r2SCAN predicts that GaBN2 (11-20) (P3m1) (t_film = 7.2 Å) has a surface energy of 0.7 J/m².

r2SCAN gives HfZrAuAg (110) (P4mm) (t_film = 9.8 Å) a surface energy of 1.6 J/m².

MACE-MPA-0 (machine-learned potential) gives ThCr2Si2-type BaRu2As2 (101) (t_film = 11.8 Å) a surface energy of 1.1 J/m².

PET-OMat-S (machine-learned potential) gives LaNi2In (10-10) (P6_3/mmc) (t_film = 11.5 Å) a surface energy of 1.3 J/m².

r2SCAN predicts that ScZr5N6 (010) (C2/m) (t_film = 9.6 Å) has a surface energy of 3.0 J/m².

SevenNet-l3i5 (machine-learned potential) gives Sc6ZnBi2 (10-10) (P-62m) (t_film = 20.2 Å) a surface energy of 0.6 J/m².

HSE06 gives the (10-10) surface of Ti2CSb (P63/mmc) (8.3 Å film) (remark: doubtful: it includes the strain energy of another functional's geometry) a surface energy of 2.3 J/m².

HSE06 predicts that TlCuTiTe3 (010) (P2_1/m) (t_film = 3.9 Å) (remark: doubtful: it includes the strain energy of another functional's geometry) has a surface energy of 0.2 J/m².

MACE-MPA-0 (machine-learned potential) gives Sc4HfNi5 (110) (P4/mmm) (t_film = 8.8 Å) a surface energy of 1.2 J/m².

r2SCAN gives scheelite-type europium orthovanadate (001) (t_film = 11.3 Å) a surface energy of 0.8 J/m².

r2SCAN gives the (110) surface of Au3Ge2 (P-1) (8.9 Å film) (remark: doubtful: it includes the strain energy of another functional's geometry) a surface energy of 0.6 J/m².

r2SCAN gives Pd5Ag (010) (Cmmm) (t_film = 5.9 Å) a surface energy of 1.7 J/m².